Computed values

r2SCAN+D3(BJ) predicts that a nanosheet of CuC₄N₂H₄Cl₂ [C2/m] (1-layer-thick film) has a calculated VBM–CBM gap of 1.25 eV. r²SCAN predicts that V substituting for Ti in TiCu2Al [Fm-3m] (1 in 8) has a DOS within ~0.4 eV of EF of 0.434 states/eV per atom, a spin polarization P close to the Fermi level of 14.50 %, a total magnetic moment per cell of 1.995 μB and a largest single-site spin moment (m_max) of 2.108 μB. LDA predicts that Zn₂Hg₂S₃Te(112̄0) surface [P3m1] (film thickness 10.1 Å) has an ionization potential (IP) of 5.17 eV. GGA-PBEsol predicts that a neutral Ga vacancy defect in GaPd₂Mg [P4/mmm] (32-atom host supercell) has a DOS within ~0.4 eV of EF of 0.387 states/eV per atom. r²SCAN gives the (001) surface of Pb2O3 [Pnma] (11.7 Å film) (remark: doubtful: the cells may differ in a second way, such as a distortion that only some of them made, so their differences needn't come from the stated change) a conduction band minimum below the vacuum level of 3.94 eV. HSE12s predicts that a neutral H interstitial defect in Zr₄GeP₂ [P2₁/m] (28-atom host supercell) has a DOS within ~0.4 eV of EF of 0.365 states/eV per atom. SevenNet-0 (machine-learned potential) gives Ag4Cu3 [C2/m] a formation energy of 0.07 eV per atom. r²SCAN predicts that Ru₃MnV₂(101) surface [P4/mmm] (film thickness 5.7 Å) (remark: not the ground state) has a ⟨dNN⟩ of 2.444 Å, a film thickness measured between the outermost atomic centers of 4.393 Å and a min. internuclear distance of 2.313 Å. r2SCAN+D3(BJ) predicts that BaMg3La2 [P4/mmm] has a calculated VBM–CBM gap of 0.00 eV. r²SCAN gives Sb substituting for Bi (site 2 of 2) in RbKSn2Bi2 [P3m1] (1 in 8) an a-axis lattice constant of 4.545 Å, a unit-cell edge length c of 13.33 Å, a mean dopant-site bond length (CN = 3) of 2.938 Å and a volume change per atom of -0.641 %. SOGGA gives a neutral Ag-on-Mo antisite (8-fold site) in AgMo₃ [Cmmm] (36-atom supercell, Mo-rich conditions) (remark: doubtful: it includes the strain energy of another functional's geometry) a formation energy of 1.06 eV. MACE-MPA-0 (machine-learned potential) gives a neutral Mo-on-Co antisite (next to 10 Co and 2 Mo) in Co₈Mo [I4/mmm] (27-atom supercell, Co-rich conditions) a formation energy of 0.01 eV. r2SCAN+D3(BJ) predicts that a nanosheet of VS₂ [Cmce] (1-layer-thick film) has a magnetization M of 0.33 μ_B/atom. HSE06 predicts that Pt substituting for Pd (next to 10 Pd and 2 Te) in Pd₇Te [Fm3̄m] (doped with 3.57% platinum) has a DOS within ~0.4 eV of EF of 0.891 states/eV per atom. r2SCAN+SOC predicts that a neutral Sn vacancy defect (3-fold site) in Bi₂Sn₄P [R3̄m] (28-atom host supercell) has a DOS within ~0.4 eV of EF of 0.435 states/eV per atom. LDA predicts that NiScMg(110) surface [P4/mmm] (film thickness 4.5 Å) (remark: doubtful: it includes the strain energy of another functional's geometry) has a surface formation energy of 1.27 J/m². OFR2 gives BaCa3Pd8 [P3m1] a DOS within ~0.4 eV of EF of 0.411 states/eV per atom. r²SCAN gives a neutral Zn vacancy defect (site 2 of 3) in Zn₃Cd₃S₂Se₄ [Pm] (24-atom supercell, elemental reference states) a formation energy of 3.81 eV. HSE12s predicts that Sr₂Ca₂Mg₂P₂BiSb [Cm] has a calculated VBM–CBM gap of 1.27 eV. LDA gives Cu₂V(101̄0) surface [P6/mmm] (film thickness 10.7 Å) a DOS within ~0.2 eV of EF of 0.967 states/eV per atom. vdW-DF-C09 predicts that InAgSe₂(112̄0) surface [R3m] (film thickness 4.3 Å) has an ionization potential (IP) of 5.75 eV. HSE06 gives W substituting for Co in Co3Si [P63/mmc] (1 in 18) a substitution energy of 0.05 eV. LDA predicts that Te substituting for Br (4-fold site) in Li₃Cs₂Br₅ [C2/m] (1 in every 15 substituted) has a calculated widest DOS gap near the Fermi level EF of 2.489 eV and a calculated energy of the lowest unoccupied state relative to the highest occupied state of 0.331 eV. HSE06 gives Fe substituting for Zn in ZnMoO4 [P2/c] (1 in 4) an a-axis lattice constant of 4.702 Å, a b lattice parameter of 5.765 Å, a unit-cell edge length c of 4.868 Å, a mean dopant-site bond length (CN = 6) of 2.124 Å and a volume change per atom of 0.037 %.